Simulation summary

When RuO4 adsorbed on a full inhibitor layer of methanesulfonic acid (bound by MeSO3H + NH2* → CH3SO3* + NH3; 3.4 per nm²), less one molecule per cell, on a-Si3N4 surface bearing 4.3 NH2 groups and 4.3 NH groups per nm² (1.16 nm² cell) is calculated with transition-state theory on r²SCAN+rVV10 (remark: not checked against measurements; one patch of a glass that a learned potential made; the slab has a lower form; with estimated vibrations), the Arrhenius E_des for intact molecular desorption at 250 °C is 0.60 eV, the log10 of the prefactor of molecular desorption in s⁻¹ at 250 °C is 15.4, the 150 °C rate constant for desorption as the intact molecule, as log10(k/s⁻¹) is 8.2, the 250 °C rate constant for desorption as the intact molecule, as log10(k/s⁻¹) is 9.6 and the 350 °C rate constant for desorption as the intact molecule, as log10(k/s⁻¹) is 10.5.

When H2 adsorbed on a full inhibitor layer of ethanol (bound by EtOH + OH* → C2H5O* + H2O; 5.4 per nm²) on amorphous Al2O3 with 7.2 OH/nm² (1.11 nm² cell) is calculated with optB88-vdW//r²SCAN+rVV10 (remark: r2SCAN+rVV10 missed its lab check on layers' densities and losses; one patch of a glass that a learned potential made; the reference surface relaxed to a lower form; the slab has a lower form), the adsorption energy for molecular (undissociated) adsorption, negative if favourable is -0.09 eV.

We ran r²SCAN on polar o-ZrO2 with 6.25% of the cations replaced by Ca and 3.12% of the O sites left vacant as compensation (stress-free, one quasi-random Zr30Ca2O62 cell, uniform polarization reversal with the polar and spacer layers swapping roles) (remark: not checked against measurements; the polar phase is strongly distorted; includes an atom's hop to another site) and found that its polarisation switching barrier is 29.3 meV per formula unit, its energy of the polarization-reversed state with respect to the starting state, for a fixed dopant arrangement is 13.7 meV per formula unit and its switched charge density along c divided by two (Ps) is 37.8 μC/cm².

When bis(ethylbenzene)molybdenum adsorbed on a full inhibitor layer of 3-hexyne (bound by hexyne → C6H9* + ½ H2; 3.3 per nm²) on bare Mo(110) (1.54 nm² cell) is calculated with transition-state theory on rev-vdW-DF2//r²SCAN+rVV10 (remark: not checked against measurements; a structure isn't fully relaxed; with estimated vibrations), the Arrhenius E_des for intact molecular desorption at 250 °C is 0.61 eV, the 150 °C rate constant for desorption as the intact molecule, as log10(k/s⁻¹) is 11.1 and the 250 °C rate constant for desorption as the intact molecule, as log10(k/s⁻¹) is 12.6.